[RPA+rSE@PBEsol//r2SCAN+rVV10] pyridine adsorbed on fluorinated monoclinic HfO2(-111), with 18.3 F per nm², undissociated, 0.76 molecules/nm² (remark: not checked against measurements; the surface is metastable, as it has a lower form; a bond of the surface opens): binding energy to the surface (negative if bound) = -1.43 eV
[r2SCAN+rVV10] Lu-doped wurtzite Ga0.75Sc0.25N with Lu on 12.5% of cation sites, fully relaxed, single Ga30Sc12Lu6N48 SQS, single domain (remark: this method missed its lab check): piezoelectric coefficient d33 = 21.3 pm/V, piezoelectric coefficient d31 = -8.0 pm/V, piezoelectric coefficient d15 = -3.0 pm/V, effective piezoelectric coefficient d33,f of a clamped film along c = 11.24 pm/V
[harmonic transition-state theory on r2SCAN+rVV10//rev-vdW-DF2] *Si2H6 → *SiH3SiH2 + *H on Ru(0001) predosed with oxygen to 11.8 atoms nm⁻², surface cell area 1.02 nm² (remark: the same calculation in rev-vdW-DF2 missed its lab check on clean surfaces' barriers; it may split as it lands): log10 of the forward rate constant in s⁻¹ at 200 °C = 12.5, log10 of the forward rate constant in s⁻¹ at 300 °C = 12.5, log10 of the forward rate constant in s⁻¹ at 400 °C = 12.4
[scalar-relativistic r2SCAN] an isolated pair of neutral Zr and Te atoms, lowest electronic state found, head-on collision, by centre-of-mass energy (remark: not checked against measurements; r2SCAN's free Zr atom has a configuration that isn't the lowest in CCSD(T)): minimum approach distance at an energy of 1 eV = 1.991 Å, minimum approach distance at an energy of 3 eV = 1.925 Å, minimum approach distance at an energy of 10 eV = 1.772 Å, minimum approach distance at an energy of 30 eV = 1.545 Å, minimum approach distance at an energy of 100 eV = 1.239 Å
[r2SCAN] a-InGaZnO4 (low density, 5.53 g/cc), In atom (bonded to 4 O; 3.44 Å from the defect) at an O vacancy holding two H (charge +2; as one H on metal and a hydroxyl; the missing O was bonded to 1 In, 1 Ga and 1 Zn; nearest metals Zn at 1.9 Å, In at 2.1 Å, Ga at 2.7 Å, Zn at 3.4 Å and Zn at 3.4 Å) (remark: not checked against measurements; a learned potential made the glass; without the cell's charged background, about 0.2 eV higher per unit of positive charge; with the core hole its sign may differ): initial-state In 1s binding energy relative to the average for indium in the defect-free film = 0.26 eV, initial-state In 1s core-level shift (CLS) from the same atom's binding energy in the pristine structure = 0.01 eV
[r2SCAN] amorphous In-Ga-Zn oxide (In:Ga:Zn = 4:2:3), O atom (bonded to 2 In, 1 Ga and 1 Zn; 3.30 Å from the defect) at an O vacancy holding one H (charge +1; as H on metal; the missing O was bonded to 3 In; nearest metals In at 2.0 Å, In at 2.2 Å, In at 2.2 Å, Ga at 3.0 Å and Zn at 3.1 Å) (remark: such values missed their lab check; a learned potential made the glass): C_Q (e²qQ/h) of ¹⁷O = -2.68 MHz, asymmetry ηQ of the quadrupole coupling tensor = 0.56
[r2SCAN molecular dynamics] fluorine-terminated silicon (100) in the 2×1 reconstruction (one F at each end of every dimer), one impact of a neutral 50 eV Ar atom, incident along the normal, on a line that passes 1.31 Å from Si 2.5 Å below the top and 0.63 Å from Si 3.9 Å below the top, slab at 0 K, depths below the host's highest atom, negative above it (remark: one trajectory, not a mean): instantaneous depth of the bombarding particle 0.8 fs into the trajectory = -3.99 Å, instantaneous depth of the bombarding particle 5 fs into the trajectory = -3.34 Å, instantaneous depth of the bombarding particle 9.2 fs into the trajectory = -2.69 Å, instantaneous depth of the bombarding particle 13.4 fs into the trajectory = -2.04 Å, instantaneous depth of the bombarding particle 17.7 fs into the trajectory = -1.39 Å, instantaneous depth of the bombarding particle 21.9 fs into the trajectory = -0.74 Å
[DD-r2SCAN] wurtzite GaN [P6_3mc], Pt interstitial (Pt_i), lowest-energy configuration for each charge state (remark: not checked against measurements): donor level (+1/0) above Ev = 1.43 eV, shift per unit pressure of the (+1/0) defect level measured from the valence band edge, ET − EV = 2 meV/GPa, rate of change with pressure of EC − ET for the (+1/0) level = 35 meV/GPa
[rev-vdW-DF2//r2SCAN+rVV10] otherwise clean Ge(001)-2×1, reaction Br* + H* → HBr(g) (recombinative desorption) at the two atoms of one dimer (Ge-Br and Ge-H), 2.56 nm² cell (remark: not checked against measurements): reaction energy including product desorption = 1.74 eV
[HSE06 ΔSCF on r2SCAN+rVV10 geometries] non-crystalline Al2O3 carrying 7.2 OH per nm² of surface, N atom (bonded to N and C, and to Al of the surface) of intact adsorbed benzotriazole, θ = 0.90 nm⁻² (remark: not checked against measurements; one small patch, and a learned potential made the glass; the surface is metastable, as it has a lower form): core-level N 1s binding-energy shift (relative to N bonded to N and C in gaseous benzotriazole) = 0.28 eV
[r2SCAN] amorphous In-Ga-Zn oxide (In:Ga:Zn = 2:1:1), In atom (with a share of the trapped electrons; neighbours O at 2.15 and 2.55 Å; H at 2.34 Å; nearest metal Zn at 2.95 Å; 2.34 Å from the defect) at an O vacancy holding one H (charge -1; as H on metal; the missing O was bonded to 1 In, 1 Ga and 1 Zn; nearest metals In at 2.2 Å, In at 2.6 Å, Ga at 3.3 Å, Zn at 3.6 Å and Ga at 3.8 Å) (remark: a learned potential made the glass; it may ionize in a larger cell; metals trap two of the electrons, and in HSE06 such forms are almost never as stable as charge +1; includes a lasting rearrangement of the glass): number of s electrons gained within the atom's sphere on introducing the defect = 0.42
[r2SCAN] a-In-Zn-O (cation ratio In:Zn = 1:2), O atom (bonded to 1 In and 2 Zn; to 2 In and 2 Zn without the defect; 2.76 Å from the defect) at an O vacancy (charge +2; the missing O was bonded to 3 In and 2 Zn; nearest metals Zn at 2.2 Å, In at 2.4 Å, In at 2.4 Å, Zn at 2.4 Å and In at 2.6 Å) (remark: such values missed their lab check; a learned potential made the glass): C_Q (e²qQ/h) of ¹⁷O = -2.65 MHz, asymmetry ηQ of the quadrupole coupling tensor = 0.82